Relaxed structures from a DFT study of P on C's site at the Si core of the 30° Shockley partial in SiC (F-43m)

They can include metastable forms and reference structures, such as a clean host or a free molecule. Learned potentials proposed many of the starting structures, and made any amorphous part.

The defect in the dipole's cell (C287PSi288, charge +1), relaxed in r2SCAN:
576
Lattice="16.4965 -15.1155 0.7512 15.6266 15.1155 -0.6638 0 0 12.3218" pbc="T T T"
C 9.615 7.211 -0.262
Si 20.337 5.353 -0.167
C 20.321 7.229 -0.172
Si 11.411 7.844 -0.183
Si 22.091 7.862 -0.228
C 11.43 9.743 -0.161
C 16.85 2.198 -0.056
Si 13.271 2.822 -0.091
Si 18.611 2.836 -0.08
C 13.224 4.708 -0.141
C 18.57 4.717 -0.124
Si 15.004 5.336 -0.121
C 14.988 7.223 -0.131
Si 16.769 7.851 -0.127
C 16.774 9.737 -0.102
Si 13.231 10.366 -0.101
Si 18.552 10.363 -0.122
C 18.574 12.247 -0.069
Si 11.666 0.296 0.04
C 13.293 12.258 -0.019
Si 15.088 12.899 -0.009
C 9.974 -0.366 0.115
Si 9.987 -2.255 0.229
Si 20.593 -2.182 0.196
C 22.518 -5.336 0.32
Si 8.253 -4.816 0.366
Si 24.311 -4.694 0.399
C 8.274 -2.996 0.36
C 24.323 -2.763 0.373
C 6.463 -5.391 0.453
Si 4.71 -2.235 0.549
Si 26.164 -2.16 0.671
C 4.739 -0.339 0.659
Si 3.053 0.318 0.745
C 31.695 -0.321 0.848
Si 29.945 0.323 0.904
C 3.239 2.21 0.914
C 26.312 -0.277 0.954
Si 5.06 2.817 0.975
Si 26.526 2.904 1.14
C 5.099 4.712 1.058
C 26.545 4.771 1.17
Si 6.905 5.313 1.191
Si 8.711 7.863 1.245
C 7.37 -0.504 1.259
C 8.786 2.141 1.318
C 24.753 2.352 1.255
C 10.528 4.694 1.332
Si 22.992 5.393 1.287
C 22.982 7.258 1.295
Si 10.567 2.802 1.386
Si 21.262 2.862 1.404
C 15.902 4.711 1.427
C 21.231 4.738 1.367
Si 12.316 5.328 1.383
Si 17.675 5.342 1.416
C 12.308 7.221 1.369
C 17.658 7.224 1.408
Si 14.097 7.848 1.408
Si 19.432 7.853 1.379
C 14.111 9.739 1.437
C 19.432 9.732 1.4
C 23.087 -0.307 1.488
C 14.178 2.194 1.472
C 19.51 2.212 1.465
Si 15.947 2.826 1.472
Si 15.9 10.368 1.45
C 15.945 12.258 1.515
Si 17.73 12.894 1.5
C 12.522 -0.328 1.618
C 17.835 -0.315 1.582
Si 9.002 0.265 1.571
Si 14.274 0.309 1.581
Si 19.586 0.33 1.552
Si 24.73 0.536 1.589
C 14.407 -12.899 1.695
Si 16.191 -12.27 1.673
C 16.233 -10.38 1.731
Si 18.019 -9.755 1.743
Si 16.213 -4.719 1.738
C 16.162 -2.834 1.689
Si 12.605 -2.212 1.705
Si 17.924 -2.2 1.686
Si 12.691 -9.733 1.78
C 12.689 -7.855 1.797
C 18.031 -7.864 1.765
Si 14.463 -7.231 1.766
Si 19.817 -7.24 1.801
C 14.443 -5.348 1.753
C 19.807 -5.346 1.781
Si 10.886 -4.735 1.816
Si 21.591 -4.713 1.832
C 10.853 -2.854 1.78
C 21.55 -2.82 1.765
Si 7.361 -2.305 1.841
Si 23.33 -2.157 1.815
C 23.417 -7.888 1.92
Si 9.135 -7.245 1.897
C 9.123 -5.379 1.909
C 25.224 -5.335 1.967
Si 5.578 -4.763 2.009
C 5.592 -2.893 2.038
Si 27.031 -4.729 2.117
Si 5.801 0.271 2.114
C 27.073 -2.833 2.196
Si 28.896 -2.213 2.27
C 2.196 -0.326 2.279
Si 0.452 0.317 2.33
C 29.035 -0.319 2.418
Si 27.303 0.33 2.509
C 5.991 2.152 2.505
C 27.38 2.228 2.647
Si 25.66 5.39 2.732
Si 7.818 2.739 2.781
Si 23.888 2.954 2.824
C 7.815 4.661 2.767
C 23.875 4.803 2.815
Si 9.609 5.312 2.842
C 9.612 7.224 2.809
C 22.159 2.232 2.938
C 13.221 4.704 2.94
Si 20.338 5.359 2.913
C 14.99 7.222 2.95
C 20.322 7.236 2.908
Si 11.408 7.85 2.894
Si 22.094 7.87 2.852
C 11.424 9.75 2.916
Si 22.212 0.343 3.034
C 11.484 2.178 2.966
C 16.851 2.2 3.023
Si 13.265 2.816 2.991
Si 18.61 2.838 2.998
C 18.571 4.72 2.956
Si 15.003 5.334 2.96
Si 16.772 7.851 2.953
C 16.782 9.739 2.978
Si 13.223 10.37 2.977
Si 18.563 10.367 2.958
C 18.608 12.258 3.009
C 15.185 -0.321 3.126
C 20.477 -0.305 3.114
Si 11.584 0.298 3.133
Si 16.933 0.316 3.107
C 13.267 12.263 3.051
Si 15.068 12.898 3.066
C 17.064 -12.903 3.202
Si 18.86 -12.275 3.213
C 13.504 -2.842 3.244
C 18.843 -2.83 3.246
Si 15.26 -2.205 3.215
C 9.791 -0.346 3.216
Si 13.533 -12.261 3.254
C 13.567 -10.374 3.304
C 18.907 -10.384 3.284
Si 20.702 -9.765 3.339
Si 15.347 -9.748 3.281
C 15.353 -7.86 3.302
Si 11.801 -7.234 3.35
Si 17.133 -7.235 3.302
C 11.783 -5.358 3.341
C 17.116 -5.347 3.287
Si 13.548 -4.723 3.293
Si 18.894 -4.719 3.303
Si 9.943 -2.222 3.314
Si 20.613 -2.189 3.259
C 10.03 -7.864 3.41
C 20.721 -7.866 3.355
Si 22.515 -7.243 3.432
C 22.521 -5.33 3.398
C 24.333 -2.751 3.403
C 6.456 -5.373 3.534
Si 8.217 -4.735 3.453
Si 24.318 -4.683 3.466
C 8.18 -2.818 3.453
Si 4.774 -2.244 3.624
Si 26.185 -2.182 3.736
C 4.952 -0.35 3.715
Si 3.154 0.303 3.807
C 31.66 -0.322 3.931
C 26.418 -0.316 4.049
Si 29.914 0.321 3.989
Si 24.772 0.533 3.953
C 3.264 2.198 3.987
Si 5.076 2.807 4.047
C 5.105 4.707 4.131
Si 26.537 2.907 4.222
C 24.78 2.344 4.341
C 26.549 4.773 4.251
Si 6.907 5.312 4.266
Si 8.711 7.864 4.319
C 8.752 2.122 4.416
C 10.521 4.684 4.409
C 21.23 4.738 4.443
Si 22.99 5.396 4.373
C 12.306 7.219 4.445
C 22.981 7.259 4.376
C 19.506 2.212 4.542
Si 10.553 2.788 4.47
Si 21.258 2.862 4.476
C 15.903 4.711 4.508
Si 12.313 5.324 4.462
Si 17.676 5.341 4.497
C 17.658 7.223 4.489
Si 14.097 7.847 4.486
Si 19.432 7.852 4.461
C 14.112 9.738 4.511
C 19.43 9.729 4.485
Si 15.9 10.368 4.526
C 23.187 -0.266 4.583
Si 14.279 0.308 4.644
Si 19.572 0.329 4.631
C 14.181 2.194 4.55
Si 15.949 2.826 4.552
C 15.947 12.258 4.581
Si 17.733 12.895 4.567
C 12.53 -0.33 4.666
C 17.826 -0.316 4.663
C 14.397 -12.9 4.775
Si 16.184 -12.269 4.753
C 16.229 -10.379 4.812
Si 18.016 -9.752 4.823
C 18.031 -7.861 4.845
Si 14.463 -7.23 4.847
C 14.442 -5.347 4.835
Si 16.212 -4.72 4.819
C 10.854 -2.859 4.836
C 16.159 -2.835 4.767
C 21.562 -2.806 4.834
Si 12.605 -2.215 4.773
Si 17.919 -2.2 4.758
Si 23.352 -2.134 4.833
Si 8.929 0.257 4.823
Si 12.693 -9.731 4.861
C 12.69 -7.854 4.88
Si 19.818 -7.237 4.881
C 19.811 -5.341 4.861
Si 10.887 -4.738 4.883
Si 21.596 -4.705 4.904
C 23.418 -7.889 4.998
Si 9.134 -7.247 4.958
C 9.124 -5.383 4.955
C 25.222 -5.333 5.045
Si 5.575 -4.769 5.102
Si 7.338 -2.298 5.103
Si 27.029 -4.73 5.2
C 5.58 -2.902 5.151
C 27.066 -2.834 5.287
C 2.208 -0.324 5.321
Si 28.889 -2.208 5.352
Si 0.459 0.317 5.383
Si 5.723 0.288 5.367
C 29.01 -0.313 5.52
Si 27.256 0.343 5.602
C 5.958 2.175 5.603
C 7.342 -0.492 5.683
C 27.379 2.233 5.732
C 7.809 4.665 5.847
Si 25.655 5.393 5.811
Si 7.798 2.751 5.871
Si 23.894 2.913 5.892
C 23.879 4.781 5.89
Si 9.609 5.306 5.918
C 9.617 7.21 5.879
Si 22.091 7.861 5.933
C 11.5 2.181 6.044
C 22.151 2.246 6.005
C 13.223 4.708 6.019
C 18.571 4.716 6.037
Si 15.004 5.336 6.04
Si 20.338 5.352 5.994
C 14.988 7.223 6.03
C 20.321 7.228 5.989
Si 11.411 7.845 5.971
Si 16.769 7.851 6.034
C 11.43 9.746 5.993
Si 18.552 10.363 6.039
Si 22.229 0.38 6.069
C 16.85 2.198 6.106
Si 13.271 2.822 6.07
Si 18.612 2.835 6.079
C 16.774 9.737 6.059
Si 13.232 10.368 6.052
C 18.574 12.247 6.09
C 13.293 12.26 6.115
Si 15.088 12.899 6.138
C 15.17 -0.32 6.21
C 20.486 -0.297 6.17
Si 11.667 0.296 6.201
Si 16.927 0.314 6.189
C 17.066 -12.904 6.275
Si 13.531 -12.262 6.336
Si 18.863 -12.277 6.287
C 13.496 -2.837 6.326
C 18.831 -2.831 6.316
Si 15.257 -2.205 6.296
Si 20.585 -2.182 6.308
C 9.974 -0.366 6.276
C 13.567 -10.374 6.385
C 18.907 -10.385 6.358
Si 20.704 -9.772 6.415
Si 15.346 -9.749 6.362
C 15.353 -7.861 6.382
C 20.721 -7.871 6.434
Si 11.796 -7.23 6.43
Si 17.132 -7.236 6.382
C 11.775 -5.351 6.422
C 17.116 -5.348 6.367
Si 13.544 -4.721 6.374
Si 18.892 -4.72 6.38
C 24.314 -2.755 6.443
Si 9.988 -2.255 6.39
C 10.022 -7.851 6.49
Si 22.514 -7.251 6.509
C 22.517 -5.336 6.476
Si 8.253 -4.816 6.527
Si 24.307 -4.691 6.537
C 8.274 -2.996 6.522
C 6.463 -5.391 6.615
Si 4.711 -2.235 6.709
Si 26.162 -2.161 6.811
C 4.739 -0.339 6.819
Si 3.053 0.317 6.905
C 31.692 -0.321 7.004
C 26.307 -0.28 7.12
Si 29.942 0.324 7.054
C 3.238 2.208 7.074
Si 5.059 2.814 7.135
C 5.097 4.708 7.219
Si 26.524 2.904 7.294
C 26.544 4.771 7.329
Si 6.904 5.304 7.35
C 7.37 -0.504 7.42
C 24.752 2.348 7.419
Si 22.993 5.392 7.448
Si 8.72 7.83 7.387
C 8.786 2.141 7.478
Si 10.566 2.802 7.545
C 10.527 4.694 7.489
C 21.234 4.733 7.526
Si 12.315 5.328 7.543
C 12.306 7.222 7.527
C 22.983 7.257 7.457
Si 19.433 7.852 7.541
C 23.056 -0.252 7.613
C 14.179 2.194 7.633
C 19.512 2.209 7.625
Si 15.948 2.826 7.634
Si 21.265 2.855 7.56
C 15.902 4.711 7.588
Si 17.676 5.341 7.578
C 17.658 7.224 7.569
Si 14.096 7.849 7.568
C 14.11 9.741 7.595
C 19.432 9.732 7.561
Si 15.899 10.369 7.609
Si 23.19 -2.075 7.724
C 17.839 -0.316 7.742
Si 9.002 0.264 7.732
Si 14.276 0.309 7.743
Si 19.588 0.327 7.706
Si 24.727 0.531 7.749
C 15.943 12.26 7.67
Si 17.729 12.895 7.658
Si 16.19 -12.27 7.832
C 16.165 -2.834 7.848
Si 17.928 -2.201 7.841
C 12.523 -0.327 7.78
C 14.406 -12.898 7.852
C 16.231 -10.381 7.891
Si 18.017 -9.757 7.903
Si 12.691 -9.733 7.94
C 18.028 -7.866 7.925
Si 14.463 -7.231 7.926
C 14.443 -5.348 7.913
C 19.804 -5.349 7.941
Si 16.214 -4.72 7.899
C 10.854 -2.854 7.942
C 21.501 -2.822 7.892
Si 12.606 -2.211 7.867
C 12.689 -7.855 7.958
Si 19.813 -7.245 7.96
Si 10.886 -4.735 7.977
Si 21.585 -4.722 7.978
Si 7.36 -2.305 8.002
C 23.415 -7.898 8.079
Si 9.135 -7.246 8.058
C 9.124 -5.379 8.07
C 25.237 -5.375 8.105
Si 5.577 -4.763 8.17
C 5.592 -2.893 8.199
Si 27.045 -4.737 8.277
C 27.118 -2.831 8.339
Si 5.8 0.27 8.275
Si 28.933 -2.213 8.408
C 2.195 -0.326 8.439
Si 0.451 0.316 8.488
C 29.046 -0.317 8.574
Si 27.324 0.356 8.653
C 5.99 2.15 8.666
C 27.386 2.242 8.801
Si 7.817 2.736 8.942
C 7.814 4.656 8.928
Si 25.661 5.39 8.893
Si 23.89 2.954 8.987
C 23.876 4.802 8.977
Si 9.61 5.305 9.003
C 9.612 7.214 8.971
Si 22.094 7.869 9.013
C 11.483 2.18 9.127
C 22.161 2.233 9.103
C 13.22 4.705 9.1
C 18.573 4.718 9.117
Si 15.002 5.335 9.121
Si 20.34 5.355 9.074
C 14.988 7.223 9.11
C 20.323 7.233 9.069
Si 11.409 7.844 9.055
Si 16.77 7.852 9.114
C 11.428 9.747 9.079
C 16.78 9.741 9.139
Si 13.229 10.371 9.138
Si 18.562 10.368 9.119
Si 22.208 0.349 9.202
C 16.854 2.199 9.185
Si 13.265 2.816 9.152
Si 18.614 2.836 9.16
C 13.276 12.266 9.212
C 18.605 12.259 9.169
Si 15.076 12.899 9.227
C 15.188 -0.321 9.288
C 20.479 -0.304 9.278
Si 11.583 0.298 9.294
Si 16.938 0.314 9.269
C 17.061 -12.904 9.362
Si 13.538 -12.256 9.412
Si 18.857 -12.279 9.373
C 18.902 -10.389 9.444
Si 15.348 -9.746 9.441
C 17.117 -5.347 9.448
C 13.507 -2.841 9.406
C 18.845 -2.831 9.408
Si 15.265 -2.206 9.376
Si 20.607 -2.183 9.421
C 9.79 -0.346 9.377
C 13.569 -10.37 9.464
Si 20.696 -9.777 9.5
C 15.354 -7.86 9.463
C 20.709 -7.881 9.516
Si 11.801 -7.234 9.511
Si 17.133 -7.235 9.462
C 11.784 -5.358 9.502
Si 13.549 -4.723 9.454
Si 18.894 -4.72 9.465
P 24.349 -2.719 9.531
Si 9.943 -2.221 9.475
C 10.031 -7.864 9.571
Si 22.497 -7.28 9.593
C 22.495 -5.369 9.561
Si 24.318 -4.916 9.64
Si 8.217 -4.735 9.614
C 8.179 -2.819 9.614
C 6.456 -5.373 9.695
Si 4.772 -2.244 9.785
Si 26.437 -2.103 9.936
C 4.95 -0.351 9.876
Si 3.152 0.301 9.968
C 31.665 -0.321 10.092
Si 24.782 0.523 10.125
C 3.262 2.196 10.148
C 26.472 -0.265 10.217
Si 29.922 0.324 10.151
Si 5.074 2.803 10.209
C 5.103 4.703 10.292
Si 26.542 2.909 10.384
C 26.551 4.774 10.412
Si 6.906 5.303 10.43
C 24.785 2.338 10.502
Si 22.991 5.396 10.535
C 22.982 7.259 10.536
Si 8.719 7.83 10.5
C 8.751 2.122 10.578
Si 10.553 2.788 10.633
Si 21.261 2.858 10.646
C 10.519 4.685 10.574
C 21.231 4.736 10.606
Si 12.312 5.323 10.625
C 12.305 7.218 10.608
C 17.657 7.223 10.649
Si 14.096 7.847 10.648
Si 19.432 7.851 10.621
C 19.429 9.729 10.645
C 14.181 2.194 10.711
C 19.509 2.21 10.706
Si 15.95 2.826 10.712
C 15.903 4.71 10.668
Si 17.676 5.341 10.657
C 14.111 9.74 10.675
Si 15.9 10.369 10.689
C 15.944 12.26 10.748
Si 17.732 12.896 10.731
C 12.531 -0.33 10.827
C 17.831 -0.316 10.828
C 23.18 -0.237 10.78
Si 14.28 0.308 10.804
Si 19.578 0.328 10.802
C 14.398 -12.897 10.935
Si 16.185 -12.268 10.914
C 16.164 -2.834 10.931
Si 12.606 -2.214 10.933
Si 17.927 -2.2 10.927
C 16.229 -10.379 10.973
Si 18.015 -9.753 10.984
Si 12.695 -9.73 11.022
C 12.691 -7.853 11.041
C 18.029 -7.862 11.007
Si 14.464 -7.23 11.009
Si 19.815 -7.241 11.044
C 14.443 -5.347 10.996
C 19.809 -5.343 11.023
Si 10.887 -4.738 11.044
Si 16.214 -4.719 10.981
C 10.854 -2.859 10.996
C 21.529 -2.81 11.024
Si 8.929 0.257 10.984
Si 9.135 -7.248 11.119
C 9.125 -5.383 11.116
Si 21.594 -4.715 11.081
C 23.416 -7.899 11.162
C 25.232 -5.373 11.233
Si 23.247 -2.066 11.228
Si 5.574 -4.768 11.262
C 5.579 -2.902 11.312
Si 7.338 -2.298 11.264
Si 27.043 -4.741 11.366
C 27.118 -2.838 11.485
Si 28.93 -2.206 11.539
C 2.208 -0.324 11.484
Si 0.459 0.317 11.546
Si 5.723 0.287 11.529
C 29.026 -0.311 11.689
C 7.342 -0.492 11.844
Si 27.282 0.365 11.784
C 5.957 2.175 11.765
C 27.387 2.246 11.899
Si 7.798 2.751 12.034
C 7.809 4.665 12.012
Si 25.656 5.393 11.973
Si 23.896 2.914 12.055
C 23.88 4.782 12.05
Si 9.609 5.306 12.089
C 11.5 2.181 12.206
C 22.153 2.247 12.184
C 20.492 -0.296 12.347
Si 22.236 0.38 12.282
C 17.066 -12.903 12.437
Si 18.863 -12.277 12.448
C 15.17 -0.32 12.37
Si 16.927 0.314 12.351
Si 13.537 -12.256 12.5
C 13.57 -10.371 12.547
C 18.907 -10.385 12.519
Si 15.349 -9.746 12.524
C 15.355 -7.86 12.544
Si 17.133 -7.235 12.544
C 17.117 -5.347 12.529
Si 13.544 -4.721 12.535
Si 18.893 -4.719 12.547
C 13.497 -2.837 12.487
C 18.835 -2.83 12.494
Si 15.257 -2.204 12.457
Si 20.704 -9.772 12.577
C 20.721 -7.87 12.595
Si 11.797 -7.229 12.592
C 11.775 -5.351 12.583
C 10.022 -7.851 12.652
Si 22.514 -7.251 12.675
